Simulation summary

With r2SCAN meta-GGA, we obtain for Ta4Nb5Pd2 in No. 2 a states at the Fermi level per eV per atom of its element (Ta 5d) of 0.80, a states at the Fermi level per eV per atom of its element (Nb 4d) of 0.81 and a states at the Fermi level per eV per atom of its element (Pd 4d) of 0.37.
With r2SCAN meta-GGA, we obtain for Nb2V3Si in R-3m a states at the Fermi level per eV per atom of its element (Nb 4d) of 0.61, a states at the Fermi level per eV per atom of its element (V 3d) of 0.99 and a states at the Fermi level per eV per atom of its element (Si 3p) of 0.11.
Calculations on TiV5Ga2 in No. 115 with r2SCAN meta-GGA yield a states at the Fermi level per eV per atom of its element (Ti 3d) of 1.11, a states at the Fermi level per eV per atom of its element (V 3d) of 1.00, a states at the Fermi level per eV per atom of its element (Ga 4s) of 0.020 and a states at the Fermi level per eV per atom of its element (Ga 4p) of 0.27.
Calculations on HfZrBiP in No. 187 with r2SCAN meta-GGA yield a states at the Fermi level per eV per atom of its element (Hf 5d) of 0.39, a states at the Fermi level per eV per atom of its element (Zr 4d) of 0.46, a states at the Fermi level per eV per atom of its element (Bi 6s) of 0.007, a states at the Fermi level per eV per atom of its element (Bi 6p) of 0.050 and a states at the Fermi level per eV per atom of its element (P 3p) of 0.020.
Calculations on telluronevskite (Bi3TeSe2) in P-3m1 with r²SCAN+rVV10 yield a states at the Fermi level per eV per atom of its element (Bi 6s) of 0.002, a states at the Fermi level per eV per atom of its element (Bi 6p) of 0.039, a states at the Fermi level per eV per atom of its element (Te 5s) of 0.005, a states at the Fermi level per eV per atom of its element (Te 5p) of 0.007 and a states at the Fermi level per eV per atom of its element (Se 4p) of 0.005.
Calculations on PbY2O2 in No. 139 with r2SCAN meta-GGA yield a states at the Fermi level per eV per atom of its element (Pb 6s) of 0.040, a states at the Fermi level per eV per atom of its element (Pb 6p) of 0.73, a states at the Fermi level per eV per atom of its element (Y 4d) of 0.15 and a states at the Fermi level per eV per atom of its element (O 2p) of 0.033.
Calculations on Mg2Pd5Zn5 in No. 12 with r2SCAN meta-GGA yield a states at the Fermi level per eV per atom of its element (Pd 4d) of 0.15 and a states at the Fermi level per eV per atom of its element (Zn 3d) of 0.007.
With r2SCAN meta-GGA, we obtain for LaInSnGe in No. 47 a states at the Fermi level per eV per atom of its element (Ge 4s) of 0.042 and a states at the Fermi level per eV per atom of its element (Ge 4p) of 0.54.
Calculations on MnCu14Al in No. 38 with r2SCAN meta-GGA yield a states at the Fermi level per eV per atom of its element (Mn 3d) of 0.79, a states at the Fermi level per eV per atom of its element (Cu 3d) of 0.11 and a states at the Fermi level per eV per atom of its element (Al 3p) of 0.56.
With r2SCAN meta-GGA, we obtain for SrCa3Pt in No. 8 a states at the Fermi level per eV per atom of its element (Sr 4d) of 0.57, a states at the Fermi level per eV per atom of its element (Ca 3d) of 0.36 and a states at the Fermi level per eV per atom of its element (Pt 5d) of 0.072.
With r2SCAN meta-GGA, we obtain for Sc2CuIn in No. 225 a states at the Fermi level per eV per atom of its element (Sc 3d) of 0.93, a states at the Fermi level per eV per atom of its element (Cu 3d) of 0.11, a states at the Fermi level per eV per atom of its element (In 5s) of 0.006 and a states at the Fermi level per eV per atom of its element (In 5p) of 0.11.
With r2SCAN meta-GGA, we obtain for Sc4CoAl3 in No. 123 a states at the Fermi level per eV per atom of its element (Sc 3d) of 0.50, a states at the Fermi level per eV per atom of its element (Co 3d) of 0.15 and a states at the Fermi level per eV per atom of its element (Al 3p) of 0.15.